formula; symmetry; system; functional; remark; result; experimental value
Sn2GePb; I-42d; -; SevenNet-0 (machine-learned potential); -; V/N 35.6 Å3/atom; -
TiWCN; R3m; -; LAK; -; "average DOS within approximately ±0.2 eV of the Fermi level 0.308 states/eV per atom; average electron speed at the Fermi level 6.599 10⁵ m/s"; -
Au₂Ag₉Mn; #123; -; PET-OMat-S (machine-learned potential); -; K_0 93 GPa; -
Ta3Nb5; R32; -; MACE-MPA-0 (machine-learned potential); -; lowest zone-centre optic mode frequency (negative when imaginary) 78.35 cm-1; -
Sc2AsSb; R-3m; -; RPA@r2SCAN; -; relative energy vs. P4/mmm ordering -51.63 meV/atom; -
In₅FeYb; #123; -; PBEsol+SOC; "not the ground state; 4f moments left out"; "average DOS within approximately ±0.2 eV of the Fermi level 0.736 states/eV per atom; maximum spin magnetic moment on a single atom 1.644 Bohr magnetons; max. abs. orbital moment on a single atom 0.101 Bohr magnetons"; -
Al₃Co₃NbTa; #99; (001) biaxial strain, ε = -1%; DFT-r2SCAN; doubtful: the average over energy may be far from the value at the Fermi level itself, and can even change the other way; average DOS within approximately ±0.2 eV of the Fermi level 0.909 states/eV per atom; -
AlTaTi₂; #123; -; RPA@r2SCAN; -; ΔH_f -0.20 eV per atom; -
Ag₅ZrMg₄; #123; (110) biaxial strain, ε = +0.5%; r2SCAN+rVV10; -; average DOS within approximately ±0.2 eV of the Fermi level 0.460 states/eV per atom; -
Ru4CuRh3Co6; Pm; -; DFT-PBEsol; -; total magnetic moment per atom 0.80 Bohr magnetons per atom; -
Ni₉Mn₂Hf; #139; I4/mmm ordering, 67% unlike pairs; DFT-PBEsol; -; K_0 203 GPa; -
Ti₂W₃Si₂C₇; #160; at 1.5 GPa; optB88-vdW; doubtful: the average over energy may be far from the value at the Fermi level itself, and can even change the other way; average DOS within approximately ±0.4 eV of the Fermi level 0.409 states/eV per atom; -
Mg₆GeO₈; #225; (001) biaxial strain, ε = +0.8%; DD-r2SCANH; -; theoretical electronic band gap 7.93 eV; -
CdSnAs₂ (cadmium tin arsenide); #8; -; MS-B86bl; -; theoretical electronic band gap 0.00 eV; CdSnAs2 (chalcopyrite, I-42d): band gap 0.26 eV (298 K)
CSe₂ (carbon diselenide); #136; at 1.5 GPa; PET-MAD-S 1.6+D3(BJ) (machine-learned potential); -; "Hill shear modulus 4.51 GPa; Hill-averaged Young's modulus 12.24 GPa; elastic stiffness coefficient c11 16.27 GPa; elastic stiffness coefficient c12 11.83 GPa; elastic stiffness coefficient c13 13.76 GPa; elastic stiffness coefficient c33 19.61 GPa"; -
AlNi₂PtSc₄; #166; -; PET-OMAD-S (machine-learned potential); -; V/N 16.8 Å3/atom; -